DFT results

formula	space group	case	theory	remark	result
Co3CuIn2	P3m1	at 4.5 GPa	GAM	-	DOS within ~0.2 eV of E_F 1.067 states/eV per atom; spin polarization near the Fermi level -68.36 %; highest spin magnetic moment among all atomic sites 1.851 μB
HfCr4In3	P4/mmm	-	WC	-	DOS within ~0.2 eV of E_F 0.686 states/eV per atom; spin polarization near the Fermi level -51.27 %; highest spin magnetic moment among all atomic sites 2.768 μB
CuIr7	Fm-3m	-3% biaxial strain in the (001) plane	optB88-vdW	doubtful: the average over energy may be far from the value at the Fermi level itself, and can even change the other way	DOS within ~0.2 eV of E_F 1.215 states/eV per atom
Cu2Ni3Sn2	C2/m	+1.5% biaxial strain in the (001) plane	OFR2	-	DOS within ~0.2 eV of E_F 0.611 states/eV per atom
Ni2Cu3	Immm	-	PBEsol	-	DOS within ~0.2 eV of E_F 1.018 states/eV per atom; highest spin magnetic moment among all atomic sites 0.066 μB
Sr2WO4	I4/mmm	+3% biaxial strain in the (100) plane, other dimensions held	PBEsol	-	DOS within ~0.2 eV of E_F 0.356 states/eV per atom; strain energy 23.32 meV/atom; half-trace of the in-plane stress tensor (compression negative) 8.535 GPa
Ti4Ge2SnPb	P2/m	-	PBEsol	-	DOS within ~0.2 eV of E_F 0.648 states/eV per atom; modulus of rigidity (Hill average) 30.85 GPa; Young's modulus (Voigt–Reuss–Hill average) 83.88 GPa; Poisson's ratio from the Hill-averaged bulk and shear moduli 0.359; speed of sound (longitudinal, polycrystalline) 4.408 km s⁻¹; isotropic aggregate V_S 2.065 km s⁻¹
Y2BiC2	I4/mmm	on the lattice of Y2BiO2	HSE06	-	DOS within ~0.2 eV of E_F 0.525 states/eV per atom